First-principles data

YSc2Hf3N6 (No. 12) / DFT-PBEsol / average volume per atom: 11.7 Å³ per atom
RhCoPt2 (No. 166) / PET-OMat-S (machine-learned potential) / average volume per atom: 14.2 Å³ per atom